compound & symmetry & system & method & remark & surface energy per unit area [J/m2] \\
\hline
PtZn$_{3}$ & I4/mmm, #139 & (100) surface plane, film 7.6 angstroms in thickness & HSE06 & doubtful: it includes the strain energy of another functional's geometry & 1.24 \\
HfZrCu$_{3}$ & Cmcm, #63 & (010) surface plane, film 12.6 angstroms in thickness & r2SCAN & - & 1.85 \\
TaRhCuGa & F-43m & (110) surface, 10.8 Å film & PBEsol & - & 2.05 \\
Pt2NiCu3 & I41/amd & (001) surface, 11.0 Å film & EAM (force field) & - & 2.55 \\
Mg$_{3}$PtAu$_{2}$ & P4/mmm, #123 & (110) surface plane, film 6.7 angstroms in thickness & HSE06 & doubtful: it includes the strain energy of another functional's geometry & 0.99 \\
CuCd$_{2}$GaS$_{4}$ & Cm, #8 & (010) surface plane, film 7.8 angstroms in thickness & PBEsol & - & 0.35 \\
ordered Hf$_{0.5}$Ti$_{0.5}$MoN$_{2}$ & C2/m, #12 & (010) surface plane, film 4.3 angstroms in thickness & r2SCAN & - & 2.55 \\
RuPt$_{4}$Pd & P4/mmm, #123 & (110) surface plane, film 7.7 angstroms in thickness & PBEsol & - & 2.40 \\
Mo$_{3}$N$_{2}$ & R$\bar{3}$m, #166 & (10$\bar{1}$1) surface plane, film 4.9 angstroms in thickness & r²SCAN+rVV10 & - & 2.81 \\
W2Si3Ge & Amm2 & (010) surface, 9.1 Å film & PBEsol & - & 2.35 \\
La$_{3}$Cu$_{2}$Zn & P4/mmm, #123 & (110) surface plane, film 10.3 angstroms in thickness & vdW-DF3-opt2 & doubtful: it includes the strain energy of another functional's geometry & 0.95 \\
ordered InP$_{0.5}$As$_{0.5}$ & Pmn2$_{1}$, #31 & (100) surface plane, film 10.6 angstroms in thickness & HSE06 & doubtful: the k-mesh, or the interpolation on it, may be too coarse & 0.62 \\
Sc$_{3}$Cu$_{3}$SiGe$_{2}$ & P$\bar{6}$2m, #189 & (10$\bar{1}$0) surface plane, film 11.1 angstroms in thickness & HSE06 & doubtful: it includes the strain energy of another functional's geometry & 1.76 \\
In$_{2}$O$_{3}$ & C2/m, #12 & (001) surface plane, film 13.2 angstroms in thickness & r2SCAN & - & 0.96 \\
Sr2P2O7 & C2/m & (110) surface, 11.4 Å film & HSE06 & - & 0.48 \\
SrHN & I4mm & (110) surface, 7.9 Å film & PET-MAD-S 1.6+D3(BJ) (machine-learned potential) & - & 0.35 \\
V$_{6}$W$_{5}$Mo & Immm, #71 & (001) surface plane, film 19.3 angstroms in thickness & BEEF-vdW & doubtful: it includes the strain energy of another functional's geometry & 3.03 \\
Ti4Fe & I4/m & (100) surface, 3.5 Å film & PBEsol & - & 2.33 \\
Au$_{5}$Ag$_{2}$ & C2/c, #15 & (001) surface plane, film 7.5 angstroms in thickness & r2SCAN & - & 1.08 \\
Co$_{4}$PtNi$_{8}$ & C2/m, #12 & (100) surface plane, film 3.9 angstroms in thickness & HSE06 & doubtful: it includes the strain energy of another functional's geometry & 1.78 \\
La$_{3}$In$_{2}$Ga$_{2}$ & C2/m, #12 & (010) surface plane, film 10.4 angstroms in thickness & HISS & doubtful: it includes the strain energy of another functional's geometry & 0.99 \\
ordered Ca$_{2}$NBr$_{0.5}$I$_{0.5}$ & R$\bar{3}$m, #166 & (11$\bar{2}$0) surface plane, film 3.7 angstroms in thickness & r²SCAN+rVV10+SOC & doubtful: it includes the strain energy of another functional's geometry & 0.64 \\
Ba2PtPdGa6 & R-3m & (11-20) surface, 13.1 Å film & WC & doubtful: it includes the strain energy of another functional's geometry & 0.88 \\
CaAu$_{2}$AgAl$_{2}$ & P$\bar{3}$m1, #164 & (11$\bar{2}$0) surface plane, film 8.9 angstroms in thickness & rMS-RPBEl & doubtful: it includes the strain energy of another functional's geometry & 0.99 \\
Cs2NiBr5 & I4mm & (100) surface, 7.5 Å film & r2SCAN & - & 0.13 \\
MoNi$_{5}$ & P$\bar{6}$2m, #189 & (10$\bar{1}$0) surface plane, film 7.5 angstroms in thickness & EAM (force field) & - & 1.83 \\
Cd$_{2}$HgSe$_{2}$Te & Cm, #8 & (010) surface plane, film 4.4 angstroms in thickness & SG4 & doubtful: it includes the strain energy of another functional's geometry & 0.18 \\
PdAuCuSn$_{2}$ & P3m1, #156 & (11$\bar{2}$0) surface plane, film 8.8 angstroms in thickness & MACE-MPA-0 (machine-learned potential) & - & 0.61 \\
Cu8In & I4/mmm & (100) surface, 11.6 Å film & PET-OMat-S (machine-learned potential) & - & 1.51 \\
MoRu$_{4}$Co & P$\bar{6}$m2, #187 & (11$\bar{2}$0) surface plane, film 4.0 angstroms in thickness & HSE06 & doubtful: it includes the strain energy of another functional's geometry & 2.63 \\
VMnRuZn & F$\bar{4}$3m, #216 & (110) surface plane, film 8.3 angstroms in thickness & r2SCAN & doubtful & 1.93 \\
Y$_{6}$PtZn$_{5}$ & Cmmm, #65 & (010) surface plane, film 14.9 angstroms in thickness & HSE06 & doubtful: it includes the strain energy of another functional's geometry & 1.15 \\